DFT results

## Au11Bi3 (space group Immm)
r2SCAN results
nearest neighbours (Au–Au): 2.77 Å
nearest neighbours (Au–Bi): 2.99 Å